{"compound": "interface of InGaAs (93.75% In) with GaAsSb (68.75% Sb) grown on InP(110)", "method": "HSE06 + SOC", "conduction band offset ΔEc (positive if lower in In0.9375Ga0.0625As) [eV]": 0.711, "valence band offset ΔEv (positive if lower in GaAs0.3125Sb0.6875) [eV]": -0.412, "computed bandgap of In0.9375Ga0.0625As [eV]": 0.394, "computed bandgap of GaAs0.3125Sb0.6875 [eV]": 0.693}
{"compound": "Pb/H-terminated diamond (001) Schottky junction", "method": "r2SCAN with HSE06 band edges", "remark": "this method failed its lab check", "Ec − EF at the interface [eV]": 4.88, "EF − Ev at the interface [eV]": 0.42}
{"compound": "TbTe (100) deposited on GdInO3 (10-10)", "method": "r2SCAN+rVV10", "remark": "this method failed a lab check: work of separation", "work of interfacial separation [J/m²]": 2.55}
{"compound": "AlAs0.9375Sb0.0625/Ge on GaAs(110)", "method": "HSE06 + SOC", "remark": "this method failed a lab check: barrier for electrons", "conduction band offset ΔEc (positive if lower in AlAs0.9375Sb0.0625) [eV]": 0.026}
{"compound": "Pd(111) on TiAl-ended Ti3AlN(001) (antiperovskite structure)", "method": "r2SCAN+rVV10", "separation between the metal and substrate slabs [Å]": 1.96}
{"compound": "TaSi2 (0001) deposited on LaSF (001)", "method": "r2SCAN+rVV10", "remark": "this method failed a lab check: work of separation", "work of interfacial separation [J/m²]": 1.37}
{"compound": "CoAsS (010)/ZnAs2 (100) stack", "method": "r2SCAN+rVV10 with HSE06 band edges", "valence band offset ΔEv (positive if lower in ZnAs2) [eV]": -0.77, "conduction band offset ΔEc (positive if lower in ZnAs2) [eV]": 0.13}
{"compound": "untwinned (type-A) CoSi2(111)/Si(111) heterointerface with Ga atoms occupying Si sites", "system": "impurity sheet density 1.95×10¹⁴ cm⁻²", "method": "HSE06", "remark": "an idealized interface; the same calculation in r2SCAN failed its lab check", "ΦBn [eV]": 0.59, "p-type Schottky barrier height [eV]": 0.57}
{"compound": "Tl (0001) on top of TaN-terminated Ta2N (10−11) (ε-Fe2N structure)", "method": "r2SCAN+rVV10", "work of separation (WoS) [J/m²]": 1.39, "work of adhesion Wad (at most 2γ_metal) [J/m²]": 0.94, "contact angle (CA) [deg]": 0, "separation between the metal and substrate slabs [Å]": 2.24}
{"compound": "hexagonal NbN (10-10) deposited on Ba3P14 (011)", "method": "r2SCAN+rVV10", "shortest interfacial contact distance [Å]": 1.70, "potential step due to the interface dipole [eV]": 1.54}
{"compound": "Au (001) on top of Zr-terminated CaZrO3 (010) (orthorhombic perovskite structure)", "method": "r2SCAN+rVV10 with HSE06 band edges", "Ec − EF at the interface [eV]": 2.85}
{"compound": "MoO3 (100) covered by hexagonal YSi2 (11-20)", "method": "r2SCAN+rVV10 with HSE06 band edges", "remark": "this method failed a lab check: a barrier's change between two metals on one substrate", "Ec − EF at the interface [eV]": 0.08, "EF − Ev at the interface [eV]": 3.12}
{"compound": "Ni3Si/diamond (111) Schottky junction", "method": "r2SCAN", "interface energy [J/m²]": 2.66}
{"compound": "crystalline Ti3Os on amorphous HfO2 with 4.5 O/nm² between them", "method": "r2SCAN", "remark": "a learned potential made the glass; this method failed its lab check", "effective workfunction Φ_eff [eV]": 3.739}
{"compound": "Ag(111) on TiSi2(001) (C54 structure)", "method": "r2SCAN+rVV10", "work of separation (WoS) [J/m²]": 2.07, "work of adhesion Wad (at most 2γ_metal) [J/m²]": 2.07, "contact angle (CA) [deg]": 48, "separation between the metal and substrate slabs [Å]": 2.31}
{"compound": "Ti0.8B0.2O1.63N0.18/single-layer WS2", "method": "dielectric-dependent PBE0", "remark": "a learned potential made the glass; this method failed its lab check", "computed dielectric film band gap (Eg) [eV]": 4.223}
{"compound": "Im-3m Ta(110) on Cmc21 Mg2PN3(100)", "method": "r2SCAN+rVV10", "remark": "this method failed a lab check: work of separation", "work of interfacial separation [J/m²]": 1.76}
{"compound": "LaSe/β-Ga2O3 (100) Schottky junction", "method": "r2SCAN with HSE06 band edges", "remark": "this method failed its lab check", "Ec − EF at the interface [eV]": 0.55, "EF − Ev at the interface [eV]": 3.63}
{"compound": "Au3Cu/diamond (001) Schottky junction", "method": "r2SCAN with HSE06 band edges", "remark": "this method failed its lab check", "Ec − EF at the interface [eV]": 4.41, "EF − Ev at the interface [eV]": 0.88}
{"compound": "β-Ga2O3/β-Al1.5Ga0.5O3 on β-Al0.5Ga1.5O3(001)", "method": "a dielectric-dependent hybrid + SOC", "remark": "this method failed a lab check: barrier for holes", "valence band offset ΔEv (positive if lower in β-Al1.5Ga0.5O3) [eV]": 0.286}
{"compound": "Nb4AlC3 (0001) deposited on Ta (110)", "method": "r2SCAN+rVV10", "work of interfacial separation [J/m²]": 5.21, "shortest interfacial contact distance [Å]": 2.88, "work function difference (Nb4AlC3 minus Ta) [eV]": -0.38}
{"compound": "TiPt8/3C-SiC (001) Schottky junction", "method": "r2SCAN with HSE06 band edges", "remark": "this method failed its lab check", "Ec − EF at the interface [eV]": 0.71, "EF − Ev at the interface [eV]": 1.51}
{"compound": "P3121 Se(10-10) on P-3m1 SrMg2As2(0001)", "method": "r2SCAN+rVV10", "work of interfacial separation [J/m²]": 0.52, "shortest interfacial contact distance [Å]": 2.63, "potential step due to the interface dipole [eV]": 0.42}
{"compound": "ZnAl2O4 (100)/Ba2ZnN2 (001) stack", "method": "r2SCAN+rVV10 with HSE06 band edges", "valence band offset ΔEv (positive if lower in Ba2ZnN2) [eV]": -4.91, "conduction band offset ΔEc (positive if lower in Ba2ZnN2) [eV]": -0.05}
{"compound": "Pb3Mo gate on HfO2", "method": "r2SCAN with HSE06 band edges", "remark": "a learned potential made the glass; doubtful", "EF − Ev at the interface [eV]": 3.739}
{"compound": "B0.8Ti0.2O1.6/4H-SiC", "method": "r2SCAN with hybrid band edges", "remark": "a learned potential made the glass; this method failed a lab check: barrier for electrons", "electron tunneling barrier [eV]": 1.319}
{"compound": "crystalline RuTa on amorphous HfO2 with 2 O/nm² between them", "method": "r2SCAN", "remark": "a learned potential made the glass; this method failed its lab check", "effective workfunction Φ_eff [eV]": 4.123}
{"compound": "SnBi2Te4 homobilayer", "method": "r2SCAN+rVV10", "interlayer normal stiffness [GPa/nm]": 30.1, "shear-mode force constant per unit area [GPa/nm]": 17.1, "interlayer distance between facing atomic planes [Å]": 2.944}
{"compound": "Na (110) on top of TaN-terminated TaN (0001) (ε-TaN structure)", "method": "r2SCAN+rVV10", "work of separation (WoS) [J/m²]": 2.02, "work of adhesion Wad (at most 2γ_metal) [J/m²]": 0.53, "contact angle (CA) [deg]": 0, "separation between the metal and substrate slabs [Å]": 1.76}
{"compound": "interface of NaNb0.75Sb0.25O3 with K0.5Ag0.5NbO3 grown on K0.5Ag0.5NbO3(001)", "method": "a dielectric-dependent hybrid + SOC", "remark": "this method failed a lab check: barrier for electrons", "conduction band offset ΔEc (positive if lower in NaNb0.75Sb0.25O3) [eV]": -0.278}
{"compound": "PtS (110)/ZnFe2O4 (111) stack", "method": "r2SCAN+rVV10 with HSE06 band edges", "valence band offset ΔEv (positive if lower in ZnFe2O4) [eV]": 1.12, "conduction band offset ΔEc (positive if lower in ZnFe2O4) [eV]": -0.20}
{"compound": "CoAl (110) on top of Bi2O3 (010) (bismite structure)", "method": "r2SCAN+rVV10 with HSE06 band edges", "remark": "the interface didn't stay intact", "Ec − EF at the interface [eV]": 1.04}